Calculations on a vacancy of P in zinc-blende GaP (F-43m) (charge +2, spin 1/2, about C3v symmetry, nucleus: P with 4 Ga at 2.31 to 2.39 Å, 2.31 Å from the atom with the most spin, mean of 3 alike) with r2SCAN on HSE06 geometries (remark: this charge is never the stable one) yield a Voronoi atomic spin population ρ of 0.016 electrons.

With PBEsol on r2SCAN geometries, we obtain for an extra Co atom in organosilicate glass (SiCOH) with two methyl groups to three Si (charge +1, mean over cells) (remark: not checked against measurements; the glass is a bond-switching model) an overall barrier to travel 10 Å from the most stable position of 0.76 eV.

With r2SCAN with semicore states, we obtain for an O atom (bonded to 1 In, 1 Ga and 2 Zn at 1.84 to 2.47 Å) in low-density non-crystalline InGaZnO4 (mass density 5.53 g/cm³) (defect-free quenched configuration #2) (remark: such values missed their lab check; a learned potential made the glass) a ¹⁷O QCC (C_Q) of 3.57 MHz.

Calculations on the gas-phase reaction Hf(CH3O)3Cp + HOSiH2OSiH2OH → Hf(OSiH2OSiH2OH)(CH3O)2Cp + CH3OH (second reactant: a molecular model of a pair of neighbouring silanols; surface modeled: silica) with ωB97X-D3(BJ) yield a r(Hf–O) of the reacting bond in the first reactant of 1.94 Å, a Mayer bond index for the Hf-O bond that reacts in the first reactant of 1.02, a first reactant's Hirshfeld charge on hafnium of 0.73 e, an internuclear distance of the reacting H–O bond in the second reactant of 0.97 Å and a H–O Mayer bond order in the second reactant (reacting bond) of 0.93.

Calculations on the (5 -1 1)-oriented surface of Ir (Fm-3m) (off-cut from (100), not reconstructed) with r2SCAN+rVV10 on rescaled PBEsol geometries (remark: not checked against measurements) yield an electron work function of 5.5 eV.

With PBEsol + non-self-consistent spin-orbit coupling on rescaled r2SCAN geometries, we obtain for a suspended 1.06 nm diameter [100]-oriented nanowire of Ag (Fm-3m) (21 atoms per unit cell) a density of states at the Fermi level of 0.302 states/(eV atom).

With GGA-PBEsol, we obtain for the band of the O-H stretch of weakly hydrogen-bonded OH bonded to Si (one mode per cell) at the reacting site after the step O-H* + Si2Cl6 → O-Si(SiCl3)Cl2* + HCl (SiCl3 = trichlorosilyl) on amorphous SiO2 with 4.1 OH per nm² (1.5 nm² cell) (remark: not checked against measurements; one small patch, and a learned potential made the glass; the product may have lower forms; rough, from few k-points) an in-plane infrared intensity Ix + Iy per cell of 990 km/mol.

Calculations on vanadium at a substitutional site in W with RPBE (remark: the same calculation in PBEsol missed its lab check) yield a principal value of the isotropic elastic dipole tensor, P (positive = expansive) of -4.6 eV.

With ωB97M-V//ωB97X-D3(BJ), we obtain for the gas-phase protolysis Ir(acac)(CO)2 + HN(CH3)2 → Ir(N(CH3)2)(CO)2 + Hacac (Hacac: acetylacetone (enol), acac: acetylacetonate) (remark: this method missed its lab check on transition metals' reaction enthalpies) a molar reaction enthalpy ΔrH at T = 298 K of 128.5 kJ/mol, a reaction Gibbs free energy (T = 100 °C, p = 1 bar) of 120.3 kJ/mol, a reaction Gibbs free energy (T = 200 °C, p = 1 bar) of 118.1 kJ/mol, a reaction Gibbs free energy (T = 300 °C, p = 1 bar) of 115.8 kJ/mol and a reaction Gibbs free energy (T = 400 °C, p = 1 bar) of 113.4 kJ/mol.

Calculations on the reaction cyclo[CCHCHCHCH]* → CHCHCHCHC* on Si-terminated ZrSi2(021) (axes c < a < b) with r2SCAN+rVV10//rev-vdW-DF2 (remark: the same calculation in rev-vdW-DF2 missed its lab check) yield an activation energy (Ea) relative to the adsorbed reactant state of 1.01 eV.

Calculations on a Ga atom (in C2H6Ga; bonded to 2 C, and to 4 Mo of the surface) of the adsorbed product of the step GaMe3 → GaMe2* + Me* on adsorbate-free Mo (110) facet (θ = 0.89 nm⁻²) with r2SCAN+rVV10 (remark: the product may have lower forms) yield a shortest Ga–C bond of 1.97 Å, a longest Ga-C bond distance of 2.05 Å, a shortest Ga(adsorbate)–Mo(surface) bond length of 2.61 Å, a max. Ga-Mo bond length (adsorbate-substrate) of 3.13 Å and a height above the topmost non-hydrogen atom of the adsorbate-free surface of 2.1 Å.

Calculations on V_O in monoclinic HfO2 (P2_1/c) (charge state +2, at the O site coordinated by 3 Hf at 2.04–2.14 Å) with r²SCAN (remark: such values missed their lab check) yield an initial-state ΔEB(O 1s) w.r.t. perfect crystal (one atom at r = 2.9 Å from defect center, higher-valued of 2 site types at this r) of 0.50 eV, an initial-state chemical shift of the oxygen 1s binding energy for one atom 3.0 Å from the centre of the defect, referenced to the perfect lattice of 0.41 eV, an initial-state chemical shift of the oxygen 1s binding energy for one atom 3.3 Å from the centre of the defect, referenced to the perfect lattice of 0.34 eV, an initial-state O 1s core-level binding-energy shift relative to the perfect crystal (single atom 3.6 Å from the defect center, lower value of the 2 inequivalent sites at that distance) of 0.36 eV, an initial-state ΔEB(O 1s) w.r.t. perfect crystal (one atom at r = 3.6 Å from defect center, higher-valued of 2 site types at this r) of 0.44 eV and an initial-state chemical shift of the oxygen 1s binding energy for one atom 4.1 Å from the centre of the defect, referenced to the perfect lattice of 0.72 eV.

With optB88-vdW//rev-vdW-DF2, we obtain for the reaction dmap* → CH3CHCH2N(CH3)CH3* + O* on Al-terminated θ-CuAl2(001) (dmap: 1-dimethylamino-2-propoxide) (remark: not checked against measurements) a reaction energy E_rxn, non-interacting separate adsorbates of -1.41 eV.

With r2SCAN+rVV10//rev-vdW-DF2, we obtain for SiH3N(CH3)2* dissociation to SiH2N(CH3)2* + H* over the Ru/Si-terminated CsCl-type RuSi(110) slab (remark: not checked against measurements) a reaction energy E_rxn, non-interacting separate adsorbates of -0.03 eV.

With PBE0-D3(BJ)/SMD//B3LYP-D4, we obtain for the H3PO4-assisted Si-O hydrolysis step in aqueous etching of SiO2 (modeled by the Si(OSiH3)F2-OSiH3 cluster) (microsolvated by 3 extra waters, 1 mol/L etchant, associative route) (remark: this method missed its lab check) an activation free energy at 25 °C (largest rise from the reactants or any earlier minimum) of 55.8 kJ/mol and a log10 of the pseudo-first-order Eyring rate constant per bond in s⁻¹ at 25 °C and 1 mol/L etchant of 3.0.

Calculations on Ge_Al in α-Al2O3 (charge 0, spin 1/2, about C3 symmetry, nucleus: Al with 6 O at 1.84 to 1.99 Å, 3.46 Å from the atom with the most spin, mean of 3 alike) with DD-PBE0 on HSE06 geometries (remark: this charge is never the stable one; the isotropic part lacks core polarization) yield a ²⁷Al isotropic hyperfine coupling constant of 2.73 MHz and a ²⁷Al dipolar hyperfine coupling b (A∥ = a_iso + 2b) of 0.73 MHz.